{"compound": "MnAgO₄", "space_group": "P2₁/c", "system": "cadmium on the silver site", "method": "r²SCAN with HSE06 band edges", "number of singly occupied orbitals in the +1 charge state": 0.00, "number of singly occupied orbitals in the 0 charge state": 1}
{"compound": "β-GeSe₂", "space_group": "P2₁/c", "system": "antimony on the germanium site, 4e site (0.16, 0.5, 0.3)", "method": "r²SCAN+rVV10 with HSE06 band edges", "number of singly occupied orbitals in the +1 charge state": 0.00, "number of singly occupied orbitals in the 0 charge state": 1, "number of singly occupied orbitals in the -1 charge state": 0.00}